Simulation summary

SevenNet-l3i5 (machine-learned potential) gives a neutral missing hafnium atom (v_Hf) in CHfSZr (space group R3m) (28-atom cell, from the pure elements) a ΔE_f of 4.35 eV.